Calculated properties

monoclinic hafnium oxide, pair made of a Ba dopant on a Hf site and a Ti dopant on a Hf site, charge -1, spin 1/2, about C1 symmetry, nucleus: Hf with 7 O at 2.01 to 2.32 Å, 2.11 Å from the atom with the most spin by r2SCAN on HSE06 geometries (remark: this charge is never the stable one; the isotropic part lacks core polarization) → Hf-177 isotropic HFCC -15.0 MHz, ¹⁷⁷Hf anisotropic hyperfine parameter b (A∥ = a + 2b) -0.46 MHz